First-principles data

compound, system, functional, remark, initial-state Zn 1s binding-energy shift (relative to its element's mean in the defect-free film) [eV], initial-state Zn 1s binding-energy shift (relative to the same atom without the defect) [eV]
a-InGaZnO4 cooled at a rate of 3 × 10¹² K/s, "Zn atom (bonded to 3 O; to 4 O without the defect; 2.48 Å from the defect) at an O vacancy holding two H (charge +2; as one H on metal and a hydroxyl; the missing O was bonded to 1 In, 1 Ga and 1 Zn; nearest metals In at 2.0 Å, Ga at 2.0 Å, Zn at 2.5 Å, Zn at 2.9 Å and Ga at 2.9 Å)", r2SCAN meta-GGA, "not checked against measurements; a learned potential made the glass; without the cell's charged background, about 0.2 eV higher per unit of positive charge; with the core hole its sign may differ", 1.16, 0.88